DFT results

With r2SCAN+rVV10, we obtain for Ti-substituted Pca2₁ ZrO2, 9.38% of cation sites (no applied stress, one SQS realization with cell contents Zr29Ti3O64) (remark: not checked against measurements) a cell parameter a of 5.275 angstrom, a b of 5.030 angstrom and a unit-cell parameter c of 5.065 angstrom. Calculations on an O atom (bonded to 2 Ga and 1 Zn; 3.75 Å from the defect) at interstitial H (charge -1; as a hydroxyl; nearest metals Ga at 2.4 Å, Zn at 2.5 Å, Zn at 2.5 Å, Zn at 2.6 Å and Zn at 3.0 Å) in amorphous Ga-Zn oxide (Ga:Zn = 1:5) with HSE06 on r2SCAN geometries (remark: such values missed their lab check; a learned potential made the glass; it may ionize in a larger cell; metals trap two of the electrons, and in HSE06 such forms are almost never as stable as charge +1; includes a lasting rearrangement of the glass) yield a ¹⁷O quadrupole coupling C_Q (eQV_zz/h) of 5.11 MHz. With optB88-vdW//r2SCAN+rVV10, we obtain for tricarbonyl(trimethylenemethane)ruthenium adsorbed on a full inhibitor layer of butylphosphonic acid (bound by BuPO3H2 + OH* → PC4H10O3* + H2O; 3.4 per nm²), less one molecule per cell, on a-SiO2 with a surface OH coverage of 4.1 per nm² (lateral cell area: 1.45 nm²) (remark: not checked against measurements; one patch of a glass that a learned potential made; the slab has a lower form) an energy of molecular adsorption, with negative values meaning bound of -0.95 eV. With r2SCAN-D4/SMD//B3LYP-D4, we obtain for the aqueous cleavage of the Zr-O bond of Zr(OH)3-OZr(OH)3 (a cluster model of ZrO2) by H2SO4 (3 further explicit waters, etchant at 1 mol/L, its parts already together, a path on which the metal first binds the new group) (remark: this method missed its lab check; the metal has fewer neighbors than in many solids, so may react far more easily than its film; the metal may hold too few waters; ωB97M-V's barriers on metals are below measured ones; forms with a further bridge, which can be much lower, were left out) an activation free energy at 25 °C (largest rise from the reactants or any earlier minimum) of 45.3 kJ mol⁻¹ and a lg(k/s⁻¹) per bond from Eyring theory at 25 °C and c(preassociated etchant) = 1 mol/L of 4.8. With B2GP-PLYP-D3(BJ)//ωB97X-D3(BJ), we obtain for the gas-phase dissociative ionization e⁻ + Ni(CO)(CNMe) → Ni(CO) + CNMe⁺ + 2 e⁻ (CNMe: methyl isocyanide) (remark: not checked against measurements) a 0 K thermochemical threshold energy of 13.54 eV. With LDA, we obtain for few-layer WS2 (N = 4, stacking order AbA BcB AbA BcB) (sites labeled bottom to top, uppercase for anions and lowercase for cations) (remark: not checked against measurements; the LDA lacks long-range dispersion) an interlayer binding energy per unit area per interface of 12.10 meV/Å^2. With HSE06 (partly with r2SCAN force constants) + T-matrix and Boltzmann transport, we obtain for Sn at the Al position (Sn_{Al}) in alpha-Al2O3 (q = -1, defect density 1×10²⁰ cm⁻³, without phonon-carrier scattering, orientational average) (remark: the same calculation in r2SCAN missed its lab check on dopants that give free carriers; the defect's scattering is probably a little low; may not be converged in the phonon mesh) a drop in κ_lat at T = 300 K of 32 % and an increase in thermal resistivity at 300 K of 13 m K/kW. Calculations on hydrogen interstitial defect in amorphous In-Ga-Zn oxide of metal composition In:Ga:Zn = 4:1:1 (structure 5, 174 atoms per cell) with HISS (remark: a learned potential made the glass; not checked against measurements; corrected for the glass's own relaxation) yield a (+1/-1) CTL below the CBM (minimum-energy site for each charge, hydridic H only at -1) of -0.60 eV and an energy separation EC − ET for the +1/-1 transition between the lowest-energy sites of the two charge states of -0.55 eV.